First-principles data

crystal & symmetry & case & functional & remark & calculated bandgap energy [eV] & observed \\
\hline
orthorhombic C2N2S2Se & Pnma & under 0.5 GPa pressure & DD-RSH-CAM & - & 4.25 & - \\
monoclinic Pd2PtC2 & C2 & (010) in-plane biaxial strain of -1.5% & HSE06 & - & 0.00 & - \\
Mg3Hg2Zn3S8 & P3m1 & on the lattice of Cd3Hg2Zn3S8 & BEEF-vdW & - & 1.06 & - \\
monoclinic In2GaTeSe2 & Cm & [100] axis strained uniaxially by -2% & HSE06+D3 & - & 1.29 & - \\
LiNbCoAl & F-43m & - & r²SCAN & - & 0.67 & - \\
monoclinic C26H16O2 & P21/c & (010) biaxial strain, ε∥ = +3%, ε⊥ = 0 & r2SCAN+D3(BJ) & - & 2.06 & - \\
PdInF6 & P-1 & - & OFR2 & - & 0.00 & - \\
W2S2SeTe & P3m1 & -3% biaxial strain in the (0001) plane & LDA & - & 0.77 & - \\
pyrite-type GeN2 & - & -3% uniaxial deformation along [111], cell otherwise fixed & HSE06 & - & 4.31 & - \\
Cu3GeTe4 & I-42m & - & r2SCAN+rVV10 & - & 0.00 & - \\
Al4GaNP4 & Imm2 & -2% uniaxial strain along [001] & TASK & - & 1.38 & - \\
orthorhombic B3AlSb3As & Pmm2 & - & PBEsol & - & 0.00 & - \\
triclinic BaAg2SnSe3Te & P1 & - & vdW-DF2 & - & 0.27 & - \\
rhombohedral ScZrP2 & R-3m & - & PBEsol & - & 0.00 & - \\
Hf5CrMn6 & Immm & - & PBEsol & doubtful & 0.00 & - \\
Ta5Cr2 & R-3m & on the lattice of Ta5Mo2 & rSCAN & - & 0.00 & - \\
monoclinic SnSb2O6 & C2/c & (001) in-plane biaxial strain of -0.8% & M06-SX & - & 0.68 & - \\
orthorhombic Mn2BiSb3 & Fmm2 & at the lattice parameters of Ti2BiSb3 & HSE06 & - & 0.00 & - \\
orthorhombic La4NiPdN4 & Cmmm & (001) in-plane biaxial strain of +1.2% & PBEsol+DMFT & - & 0.00 & - \\
trigonal TiMo3Se2Te6 & P3m1 & - & vdW-DF2 & - & 0.00 & - \\
W3Hf2Ta3C8 & P2/m & on the lattice of Cr3Hf2Ta3C8 & HSE12s & - & 0.00 & - \\
Rh2RuAl4 & R3m & -1% biaxial strain in the (0001) plane & HSE06 & - & 0.00 & - \\
hexagonal ZnTe & P6422 & (10-10) biaxial strain, ε∥ = -3%, ε⊥ = 0 & HSE06 & - & 1.45 & unstrained ZnTe (zinc blende, F-43m): band gap 2.25 eV \\
MoPt2-type VNi2 & - & (001) in-plane biaxial strain of +1.2% & optB86b-vdW & - & 0.00 & - \\
monoclinic ordered Si0.75Ge0.25C & Cm & 33% unlike-species pairs, Cm ordering & MGGAC & - & 2.85 & - \\
Co2Ni3Pt3Al4 & Pm & at 5 GPa & PBEsol+DMFT & - & 0.00 & - \\
SnAs & C2/m & - & rev-vdW-DF2 & - & 0.00 & - \\
rhombohedral YTlB2O6 & R-3 & - & HSE06 & - & 4.04 & - \\
monoclinic Al4PAsBiSb & Pm & - & HSE06 & - & 0.72 & - \\
tetragonal IrCoNi2Al4 & I4mm & - & SCAN & - & 0.00 & - \\
Nb2WReS8 & Pmm2 & Pmm2 order with 57% unlike pairs & HSE06 & - & 0.00 & - \\
POF & P21 & +3.6% uniaxial strain along [001] & rVV10 & - & 4.00 & - \\